DFT results

low quartz (SiO$_{2}$), pair made of C substituting for O and Ga substituting for Si, charge -1, spin 1, about C1 symmetry, nucleus: O with 2 Si at 1.60 to 1.63 Å, 2.79 Å from the atom with the most spin
functional: DD-PBE0 on HSE06 geometries
isotropic ¹⁷O hyperfine coupling a: -6.68 MHz
axial ¹⁷O hyperfine coupling b (A∥ = a + 2b): -1.68 MHz
quadrupole coupling eQVzz/h of ¹⁷O: -4.96 MHz
net spin on the atom (in its Voronoi cell): 0.024 electrons

monoclinic HfO$_{2}$ [P2$_{1}$/c, no. 14], As substituting for O, charge +2, spin 1/2, on the O site with 3 Hf at a mean 2.08 Å, about C1 symmetry, nucleus: O with 3 Hf at 2.03 to 2.14 Å, 2.67 Å from the atom with the most spin
functional: DD-PBE0 on HSE06 geometries
remark: this charge is never the stable one
isotropic ¹⁷O hyperfine coupling a: -14.6 MHz
axial ¹⁷O hyperfine coupling b (A∥ = a + 2b): -6.40 MHz
quadrupole coupling eQVzz/h of ¹⁷O: -0.84 MHz
net spin on the atom (in its Voronoi cell): 0.041 electrons